Calculations on the reaction NH2(surface) + 1/2 F2(g) → F(surface) + 1/2 N2(g) + H2(g) on β-Si3N4(10-10) with 4.5 NH2 and 4.5 NH per nm², in which F has replaced 0.8 NH2 per nm² (surface area of 1.32 nm² per cell) with HSE06//r²SCAN+rVV10 (remark: not checked against measurements) yield an average reaction energy from zero to this coverage of -2.95 eV.
With harmonic transition-state theory on RPBE//rev-vdW-DF2, we obtain for the reaction Ta(CH3)3Cl2* + H* → Ta(CH3)3Cl* + HCl* on Si-terminated TaSi2(10-12) precovered with 13.8 H per nm² (in-plane cell area 1.53 nm²) (remark: the surface itself rearranges; the layer rearranges into a higher form than its reference, and a lower one may exist; may be too fast, as any rise to the separated fragments isn't counted) a lg(kf/s⁻¹) at 200 °C, site-normalised, unit coverages of -9.5, a lg(kf/s⁻¹) at 300 °C, site-normalised, unit coverages of -5.5 and a lg(kf/s⁻¹) at 400 °C, site-normalised, unit coverages of -2.6.
Calculations on the Zr–Hf complex (Zr_Al–Hf_Al) in wurtzite aluminum nitride (space group P6_3mc) (charge -1, spin 1/2, about Cs symmetry, nucleus: Al with 4 N at 1.80 to 1.92 Å, 3.22 Å from the atom with the most spin, mean of 2 alike) with PBEsol on HSE06 geometries (remark: the isotropic part lacks core polarization) yield a ²⁷Al Fermi contact coupling A_iso of 24.6 MHz and a ²⁷Al dipolar hyperfine coupling b (A∥ = a_iso + 2b) of 1.39 MHz.
With DFT (r2SCAN), we obtain for bcc W Σ5 (001) twist grain boundary containing C (most stable interstitial site, solute coverage of 1 atom per 1.00 nm²) (remark: this method missed its lab check) a solute segregation energy, referenced to an interstitial site in bulk W (negative values favour segregation) of -3.87 eV.
With HISS, we obtain for C substituting for O, with H added, near the a-HfO2/a-In3GaZn2O8 interface (depth in a-In3GaZn2O8 = 6.4 Å, relative to interface 2) (remark: one site in one model; shallow levels aren't counted; the passivant doesn't stay bonded at the defect; includes a wider rearrangement of the stack) a q(EF = E_VBM), a-In3GaZn2O8 of 7 e and a defect charge state with the Fermi level at the conduction band edge of amorphous In3GaZn2O8 of 5 e.
Calculations on I on Te's site in rhombohedral Bi2Te3 (space group R-3m) (on the 3a site with 6 Bi neighbours at a mean 3.27 Å) with hybrid DFT (HSE06) (remark: a further charge may be stable; this method missed its lab check) yield an upper limit of the stable charge-state range of 1 e and a lowest stable charge state of 0.00 e.
Calculations on the Si adatom on Ni/Si-terminated δ-Ni2Si(101) (ideal cut, lowest-energy termination) with DFT (PBEsol) (remark: the same calculation in r2SCAN missed its lab check on pure metals' adatoms) yield a migration barrier parallel to [010] of 0.84 eV and a ΔEf + ΔEm for diffusive transport along [010], stoichiometric crystal at 300 °C of 1.03 eV.
Calculations on gaseous CFBr (name: bromofluoromethylene) with G0W0@ωB97X-D3(BJ)//ωB97X-D3(BJ) (remark: not checked against measurements) yield a binding energy of the occupied level numbered 6 from the HOMO, degenerate sets counted once of 22.4 eV, a binding energy of the occupied level numbered 7 from the HOMO, degenerate sets counted once of 25.9 eV and a binding energy of the occupied level numbered 8 from the HOMO, degenerate sets counted once of 40.3 eV.
Calculations on the reaction SiH3CH2CHCH2* → CH2CHCH2* + SiH3* on Co/Si-terminated CoSi2(110) with harmonic transition-state theory on r²SCAN+rVV10//rev-vdW-DF2 (remark: the same calculation in rev-vdW-DF2 missed its lab check on barriers; the path may rise further; it probably has a faster way to split; only an estimate, as no saddle converged) yield a log10 of the forward rate coefficient in s⁻¹ at 200 °C of 3.2, a log10 of the forward rate coefficient in s⁻¹ at 300 °C of 4.7, a log10 of the forward rate coefficient in s⁻¹ at 400 °C of 5.8, a log10 of the reverse rate constant in s⁻¹ at 300 °C, per site at unit coverages of -2.1 and a log10 of the reaction probability per incident gas molecule at 300 °C of -0.6.
With transition-state theory on RPBE//r²SCAN+rVV10, we obtain for the etch step (*O)2SiF(OH) + HF(g) + NH3(g) → (*O)2SiF2 + H2O(g) + NH3(g) (HF replacing OH, with NH3 as the proton's relay) on hydroxylated (0001) surface of α-quartz SiO2 with 9.7 geminal Si-OH groups per nm² (simulation cell of 1.44 nm²) (remark: r2SCAN+rVV10 missed its lab check on barriers; a higher saddle may lie on the way; a proton is already shared or passed in the adsorbed state; the saddle covers only a later part of the step; the saddle may be that of another motion; this method's largest rise lies between other states) a log base 10 of the per-second reaction rate constant of the adsorbed species at 25 °C of 3.4 and a log base 10 of the per-second reaction rate constant of the adsorbed species at 250 °C of 8.1.
Calculations on the Te–Te complex (Te_Si–Te_Si) in diamond cubic silicon (space group Fd-3m) (charge +1, spin 1/2, about C3v symmetry, nucleus: Si with 4 Si at 2.35 to 2.36 Å, 4.49 Å from the atom with the most spin, mean of 3 alike) with PBEsol on HSE06 geometries (remark: probably depends on the cell's size) yield a Voronoi atomic spin population ρ of 0.004 electrons.
Calculations on the Ca–Ca complex (Ca_Ga–Ca_Ga) in wurtzite gallium(III) nitride (lowest formation energy configuration for each q) with DFT (r2SCAN) (remark: not checked against measurements) yield a relaxation volume (charge state -1, electron reservoir at the VBM) of 21.9 Å^3, a relaxation volume in charge state -1 with the Fermi level at the conduction band minimum of 16.2 Å^3, a dΔE_f/dε for (001) in-plane biaxial strain (positive in tension), q = -1, εF = 0 at the VBM of -488 meV/%, a minimum ∂E_form/∂ε over orientations, uniaxial tension along [100] with lateral relaxation, charge state -1, Fermi level at Ev of -167 meV/% and a formation energy change per unit tensile strain under [100] uniaxial stress, highest value over orientations, q = -1, EF at the valence band maximum of -164 meV/%.